Calculated properties

Q: What does r2SCAN give for the (010) facet of orthorhombic strontium orthotitanate in Pnma?
A: The surface energy σ is 0.82 J m-2.

Task: estimate the r2SCAN result for the (100) surface of AuCu3-type YTl3 in Pm-3m.
Answer: surface energy σ 0.68 J m-2

Q: What does r2SCAN give for the (0001) facet of rhombohedral LiNdTeS in R$\bar{3}$m?
A: The surface energy σ is 0.25 J m-2.

Task: estimate the r2SCAN result for the (100) facet of cubic Zr$_3$Tl in Pm$\bar{3}$n.
Answer: surface energy σ 1.66 J m-2

Q: What does r2SCAN give for the (301) surface of LaMgAl in Imma?
A: The surface energy σ is 1.08 J m-2.

Q: What does r2SCAN give for the (110) facet of orthorhombic PaNiOs in Imma (no spin)?
A: The surface energy σ is 2.04 J m-2.

Task: estimate the r2SCAN result for the (103) facet of tetragonal YAu$_2$Si$_2$ in I4/mmm.
Answer: surface energy σ 0.86 J m-2

Q: What does r2SCAN give for the (111) surface of Ag3Al in Pm-3m?
A: The surface energy σ is 0.94 J m-2.

Task: estimate the r2SCAN result for the (311) surface of Ni2NbAl in Fm-3m (no spin).
Answer: surface energy σ 2.48 J m-2

Task: estimate the r2SCAN result for the (100) surface of VMo3 in Fm-3m.
Answer: surface energy σ 3.70 J m-2

Task: estimate the PBE result for the (10-11) surface of hcp Hf in P63/mmc.
Answer: surface energy σ 1.77 J m-2

Q: What does r2SCAN give for the (10$\bar{1}$2) facet of hexagonal ScMgTl in P6$_3$/mmc?
A: The surface energy σ is 1.01 J m-2.

Task: estimate the r2SCAN result for the (111) facet of CsCl-type YAu.
Answer: surface energy σ 1.16 J m-2

Q: What does r2SCAN give for the (0001) facet of hexagonal YNi$_2$ in P6/mmm?
A: The surface energy σ is 1.74 J m-2.

Q: What does PBE give for the (101) facet of tetragonal La$_2$Sb in I4/mmm?
A: The surface energy σ is 0.86 J m-2.

Task: estimate the r2SCAN result for the (0001) facet of hexagonal Th$_2$Ru$_3$Ir$_3$B$_4$ in P6/mmm.
Answer: surface energy σ 2.20 J m-2